Computed values

| formula | case | functional | remark | energy to transfer the solute from a substitutional site in bulk WSi2 to its most stable site on either fracture surface [eV] |
|---|---|---|---|---|
| substitutional Ru on W sites at the (112)[1-10] symmetric tilt grain boundary of C11b-WSi2 | 0.82 nm² per solute atom | r2SCAN | not checked against measurements | -1.45 |